{"compound": "monoclinic HfO2", "system": "Ni_i defect, total magnetization (μB): 0 for q = +2, 1 for q = +1", "method": "DD-r2SCAN", "remark": "a lower electronic state was found; the host also self-traps holes; such values missed their lab check", "vertical emission energy for radiative capture of a hole by the defect in charge state +1 [eV]": 1.70, "vertical optical ionization energy, hole to the valence band, initial charge state +2 [eV]": 4.49}
{"compound": "interstitial O near the Al2O3/GaN(0001) interface", "system": "0.2 Å into the amorphous Al2O3 from interface 2, the N face, (000-1), of GaN against Al2O3, bonded to 3 Al at charge 0, bonded to 4 Al at charge -2", "method": "r²SCAN", "remark": "one site in one model; shallow levels aren't counted; the defect moves or rebonds away from this site; its depth differs with its charge", "equilibrium charge state with EF = E_VBM of GaN [e]": 0.00, "stable charge q at the GaN conduction-band edge Fermi level position [e]": -2}
{"compound": "wurtzite GaN", "space_group": "P6_3mc", "system": "Al_Ga-Zn_Ga pair, charge 0, spin 1/2, about C1 symmetry, nucleus: Ga with 4 N at 1.93 to 1.96 Å, 1.95 Å from the atom with the most spin, the highest in isotropic coupling's size of 3 such", "method": "r2SCAN on HSE06 geometries", "remark": "the isotropic part lacks core polarization; in a test radical the isotropic part was over 25% off the all-electron value", "isotropic hyperfine parameter a(⁶⁹Ga) [MHz]": -74.6, "Ga-69 dipolar hyperfine constant A_dip (A∥ = A_iso + 2A_dip) [MHz]": 1.65}
{"compound": "the gas-phase dissociative ionization e⁻ + Pt(MeCp)Me2(NH2) → Pt(MeCp)Me2⁺ + NH2 + 2 e⁻", "method": "B2GP-PLYP-D3(BJ)//ωB97X-D3(BJ)", "remark": "not checked against measurements", "0 K thermochemical threshold energy [eV]": 8.73}
{"compound": "wurtzite AlN", "space_group": "P6_3mc", "system": "C_N-C_N pair, charge -1, spin 1/2, about Cs symmetry, nucleus: C with 4 Al at 1.91 to 1.96 Å, part of the defect, 2.99 Å from the atom with the most spin", "method": "r2SCAN on HSE06 geometries", "N↑ − N↓ in the atom's Voronoi cell [electrons]": 0.356}
{"compound": "hydroxylated anatase TiO2(001) surface with a terminal OH density of 4.7 nm⁻²", "system": "reaction O-H* + SiH2Cl2 → O-SiH2Cl* + HCl (first ligand exchange), 1.28 nm² surface cell", "method": "r2SCAN+rVV10", "remark": "not checked against measurements", "energy of reaction from isolated reactants to isolated products, at the best site identified [eV]": -0.30}
{"compound": "interstitial F near the interface of amorphous HfO2 on amorphous InGaZn4O7", "system": "3.3 Å into the amorphous InGaZn4O7 from interface 1, bonded to 1 In + 1 Zn at charge -1, Fermi level at the VBM of amorphous InGaZn4O7, against F2 molecules", "method": "HSE06", "remark": "one site in one model; includes a wider rearrangement of the stack; not converged with the cell's size; not checked against measurements", "defect formation energy in charge state -1 [eV]": -0.08}
{"compound": "bare rutile SnO2(110)", "system": "ordered monolayer of the phosphonic acid C12H24F3O3P (R-PO(OH)2 → RPO3H* + H*, R = 12,12,12-trifluorododecyl, H* on a surface anion), 2.33 molecules per nm², 1 per cell", "method": "r2SCAN+rVV10 on rev-vdW-DF2 geometries", "remark": "this kind of calculation missed its lab check; sensitive to the slab's thickness; such changes were mostly too negative; protons moved, so the layer isn't quite the equation's product", "WF shift vs. uncoated substrate (flat-band vacuum-level step) [eV]": -0.92}